When ethylenediamine-promoted Ge–Si bond hydrolysis of the SiGe cluster model Ge(SiH3)(OH)2-SiH3 in water (3 additional explicit water molecules, 1 M etchant, associative mechanism) is calculated with ωB97M-V/SMD//B3LYP-D4 (remark: this method missed its lab check), the free energy of the pre-reaction complex with respect to the isolated reactants at 25 °C is 11.3 kJ/mol, the G(first intermediate, adduct) − G(separated reactants) at 25 °C is 42.0 kJ/mol, the Gibbs free energy change ΔG on going from the separated reactants to the second TS (Ge–Si scission) at 25 °C is 93.7 kJ/mol, the Gibbs free energy of the second intermediate (bond cleaved, new group on the central atom) relative to the separated reactants at 25 °C is 87.1 kJ/mol, the free energy of the H-transfer transition state TS3 relative to the isolated reactants at 25 °C is 93.5 kJ/mol and the free energy of the product complex with respect to the isolated reactants at 25 °C is -12.1 kJ/mol. We ran r²SCAN-D4/SMD//B3LYP-D4 with 12 explicit outer waters on the complex formation step C3H4N2 + [In(H2O)6]³⁺ ⇌ [In(C3H4N2)(H2O)5]³⁺ + H2O in aqueous medium (ligand, in any protonation state: imidazole) (remark: the same calculation in ωB97M-V/SMD missed its lab check; the method's mean absolute error on like measurements is 1.9 log units) and found that its log10 K_assoc at T = 25 °C is 5.3. We ran r2SCAN meta-GGA on a Ga atom (bonded to 4 O; 3.79 Å from the defect) at interstitial H (charge -1; as a hydroxyl; nearest metals Ga at 2.3 Å, Ga at 2.5 Å, Ga at 2.6 Å, Ga at 2.9 Å and Ga at 3.2 Å) in amorphous Ga2O3 (remark: such values missed their lab check; a learned potential made the glass; metals trap two of the electrons, and in HSE06 such forms are almost never as stable as charge +1; includes a lasting rearrangement of the glass) and found that its gallium-71 quadrupolar coupling C_Q is -17.0 MHz and its quadrupolar asymmetry is 0.60. We ran ωB97M-V//ωB97X-D3(BJ) on the gas-phase dissociation SiHMe2Cl → SiMe2Cl + H (remark: not checked against measurements) and found that its ΔE_diss(0 K) is 4.01 eV. We ran r²SCAN+rVV10 on the band of the O-H stretch of OH bonded to two Hf (one mode per cell) at the reacting site after the step OH* + EtSH → SEt* + H2O on hydroxylated m-HfO2(-111) (2.3 terminal OH and 2.3 μ-OH per nm²) (1.3 nm² per periodic cell) (remark: such values missed their lab check in r2SCAN+rVV10; the product may have lower forms) and found that its ω_harm is 3782 cm-1, its anharmonic frequency (Morse estimate) is 3595 cm-1 and its harmonic wavenumber after deuteration (H → D) is 2753 cm-1. We ran RPBE//r²SCAN+rVV10 on the reaction Ga(NH3)2* + 3 F* → Ga vacancy + GaF3(NH3)2(g) at a top Ga atom (originally bonded to 5 F) on (01-12) GaF3 at the fivefold site (2.01 nm² slab cell) (remark: not checked against measurements; a state may be metastable) and found that its etch product desorption energy is 1.69 eV. We ran r2SCAN meta-GGA on low-density a-InGaZnO4 (5.24 g/cm³) with interstitial H (Ga-bound H in charge state -1, bond length 1.57 Å, min. H···O separation 2.40 Å) (remark: a learned potential made the glass; this method's wavenumbers just missed their lab check) and found that its highest harmonic vibrational frequency of H is 1899 cm-1 and its QTAIM charge of H is -0.41 e. When the reaction Al(N(CH3)2)Cl2* → AlCl2* + N(CH3)2* on Al/Rh-terminated RhAl(110) is calculated with RPBE//rev-vdW-DF2, the energy barrier for the surface reaction from the adsorbed initial state is 0.80 eV and the transition-state energy relative to the gas-phase reactant is -0.20 eV. We ran DFT (PBEsol) on the {100}-microfaceted close-packed step (A step) on the (111) surface of nickel disilicide (NiSi2) (fluorite structure, unreconstructed, Si-Ni-Si trilayer-terminated terraces, stoichiometric single-layer step, vicinal (113) surface, terrace width 5.5 Å, most stable edge termination in PBEsol at mid-range chemical potentials, lowest-coordinated atom 5-fold Si, for the 9-fold coordinated Si atom (cutoff 2.80 Å)) and found that its outward relaxation perpendicular to the vicinal surface relative to the bulk-terminated position is 0.05 Å and its average change from bulk in the lengths of bonds to neighboring atoms is 0.6 %. We ran ωB97M-V//PBE0-D3(BJ) on gaseous Fe(C2Me2)(CO)4 (C2Me2: 2-butyne) and found that its spin multiplicity 2S+1 of the electronic ground state is 1. We ran r²SCAN on r²SCAN+rVV10 geometries on 2H-WS2 (P63/mmc) with V on 4.17% of the W sites (7.7×10²⁰ cm⁻³) (bulk layered crystal, periodic array of neutral dopants, at the undoped r2SCAN+rVV10 lattice, no spin-orbit coupling) (remark: the same calculation in HSE06 missed its lab check) and found that its optical m* (undoped host, RBA, same hole density p) is 0.791 m₀ and its bare plasma energy for the same number of holes in the rigid bands of the undoped host is 1.16 eV. When the gas-phase reaction PMe3 → PMe2 + Me is calculated with a collision-limit estimate on ωB97M-V//PBE0-D3(BJ) (remark: not checked against measurements), the common logarithm of an upper bound on the high-pressure-limit rate constant in s⁻¹ at 200 °C is -15.5, the common logarithm of an upper bound on the high-pressure-limit rate constant in s⁻¹ at 300 °C is -9.5 and the common logarithm of an upper bound on the high-pressure-limit rate constant in s⁻¹ at 400 °C is -5.3. We ran ωB97M-V//r²SCAN+rVV10 on the reaction Y* + 3 F* + 3 SiCl4(g) → Y vacancy + YCl3(g) + 3 SiFCl3(g) at a top Y atom (originally bonded to 8 F) on (010) YF3 surface (1.66 nm² slab cell) (remark: r2SCAN+rVV10 missed its lab check on which materials etch) and found that its overall reaction energy per atom removed is 5.21 eV. We ran ωB97M-V//ωB97X-D3(BJ) on the gas-phase dissociative ionization e⁻ + BMe(OMe) → BMe + OCH3⁺ (rearranged) + 2 e⁻ (remark: not checked against measurements) and found that its minimum energy thermochemically required for the reaction at 0 K is 11.71 eV. We ran rev-vdW-DF2//r²SCAN+rVV10 on the reaction N-H* + MoCp2H2 → N-MoH2(C5H5)* + CpH (MoCp2H2 = bis(cyclopentadienyl)dihydridomolybdenum) at a full inhibitor layer of acetylacetone (enol) (bound by Hacac + NH2* → C5H7O2* + NH3; 3.4 per nm²) on amorphous Si3N4 with 4.3 NH2 and 4.3 NH per 100 Å² of surface (in-plane cell area 1.16 nm²) (remark: not checked against measurements; a structure isn't fully relaxed; from a constrained structure, not a true saddle; its edge-sharing tetrahedra may be unusually reactive; one patch of a glass that a learned potential made; the slab has a lower form) and found that its transition-state energy relative to the separated reactants is 7.23 eV, its transition-state energy relative to the adsorbed state is 7.83 eV and its transition-state energy difference between the inhibited and uninhibited surfaces (inhibited − uninhibited, each at its best site) is 5.88 eV. We ran r²SCAN+rVV10//rev-vdW-DF2 on CoSi2(s) formation via Co(CO)4(g) + 2 SiH3N(CH3)2(g) → CoSi2(s) + 2 HN(CH3)2(g) + 4 CO(g) + 2 H2(g) (remark: this method missed its lab check, putting depositions too far uphill) and found that its E_elec(products) − E_elec(reactants) is 1.35 eV, its free energy change of the reaction at 200 °C, 1 bar of each gas is -1.66 eV, its free energy change of the reaction at 300 °C, 1 bar of each gas is -2.26 eV and its free energy change of the reaction at 400 °C, 1 bar of each gas is -2.85 eV. We ran optB88-vdW//r²SCAN+rVV10 on the reaction [C4H9S]* + HfCl4 → Cl* + [C4H9S]HfCl3 at a full inhibitor layer of butanethiol (bound by BuSH → C4H9S* + ½ H2; 6.1 per nm²) on bare Co(0001) surface (in-plane cell area 1.47 nm²) (remark: not checked against measurements; the separated products may be too high) and found that its overall energy change of reaction from isolated reactants to isolated products is 1.15 eV. When an O atom (of a hydroxyl; neighbours Zn at 2.05 Å (which has 4 O), In at 2.10 Å (6 O), In at 2.54 Å (6 O); H at 0.971 Å; 0.97 Å from the defect) at interstitial H (charge +1; as a hydroxyl; nearest metals Zn at 2.2 Å, Zn at 2.5 Å, In at 2.6 Å, In at 2.7 Å and Ga at 2.9 Å) in a-In–Ga–Zn–O with cation ratio In:Ga:Zn = 5:1:6 is calculated with r2SCAN meta-GGA (remark: such values missed their lab check; a learned potential made the glass), the C_Q(¹⁷O) is -6.24 MHz and the quadrupolar asymmetry is 0.31. We ran HISS on a regular Si-N bond near the interface of nitrided SiO2 on Si(001) (1.5 Å into the amorphous SiO2 from interface 1, total charge 0, reaction: Si-N + HF → Si-F + H-N) (remark: one path at one site in one model; may include a change elsewhere in the stack; more than one step, with one saddle converged; not checked against measurements) and found that its E_a,fwd is 0.70 eV and its energy of the transition state relative to the final state is 1.49 eV. We ran LAK + Landauer transport on Ta at the (10-13)[1-210] symmetric tilt grain boundary in hcp Ru (dopant on Ru site, 2.25 dopant atoms/nm²) (remark: the same calculation in r2SCAN missed its lab check on pure metals' clean boundaries; may not be converged) and found that its change in specific resistance relative to the clean grain boundary is 0.112 fΩ m², its areal resistance is 0.430 fΩ m², its average reflection probability R is 43.1 % and its area-normalised Landauer conductance, G/A is 1.003 ×10¹⁵ S/m². When rutile-phase TiO2 ((111) thin film, 0% in-plane biaxial strain, P42/mnm structure, parent rutile axes a ≤ b) is calculated with r²SCAN+rVV10 (remark: not checked against measurements), the lattice parameter a is 4.584 Å, the b-axis lattice constant is 4.584 Å, the c-axis lattice constant is 2.951 Å and the volume per formula unit is 31.00 Å^3. We ran ωB97M-V/SMD//B3LYP-D4 on the aqueous cleavage of the Si-F bond of SiH2(SiH3)-F (a cluster model of silicon after a halogen's etch) by water (helped by HF) (3 further explicit waters, etchant at 1 mol/L, associative path) (remark: this method missed its lab check) and found that its gas-phase electronic term ΔE‡_gas of the Gibbs energy of activation at 25 °C is 35.2 kJ/mol, its continuum solvation contribution to the Gibbs energy of activation at 25 °C is -28.6 kJ/mol, its zero-point energy contribution to the Gibbs free energy of activation at 25 °C is 1.4 kJ/mol, its thermal correction to ΔH‡ at 25 °C (ZPE not included) is -0.1 kJ/mol and its entropic component of the activation free energy (−TΔS, 25 °C) is 51.1 kJ/mol. When Al in an interstitial position (Al_i) in zincblende gallium arsenide (q = +3, defect density 1×10²⁰ cm⁻³, RTA at 300 K, without phonon-carrier scattering) is calculated with r²SCAN + T-matrix and Boltzmann transport (remark: this method missed its lab check on dopants that give free carriers; the defect's scattering is probably a little low), the upper cutoff frequency for 50% of the cumulative phonon thermal conductivity is 1.4 THz and the phonon MFP at 50% thermal conductivity accumulation is 360 nm. When the reaction aniline → NHPh* + H* (by N-H scission, opening one of the surface's Si-O bonds) on α-cristobalite SiO2(101) surface with 4.9 Cl atoms per nm² (in-plane cell area 1.63 nm²) is calculated with ωB97M-V//r²SCAN+rVV10 (remark: r2SCAN+rVV10 missed its lab check on barriers), the transition-state energy relative to the adsorbed state is 1.76 eV and the transition-state energy relative to the separated reactants is 1.29 eV.